DFT results

PBEsol predicts that YRuIn5 (P4/mmm) has a lowest optical phonon at the zone centre (negative if imaginary) of 71.40 cm⁻¹, a resistivity from phonons at 300 K (in the basal plane) of 16.50 μΩ cm, a resistivity from phonons at 300 K (along c) of 19.31 μΩ cm, an electron-phonon coupling constant λ of 0.282 and an electrons' mean free path at 300 K of 10.07 nm.

PBEsol gives CGe2Si2 (R3m) (remark: without LO-TO splitting) a highest zone-center phonon of 710 cm⁻¹.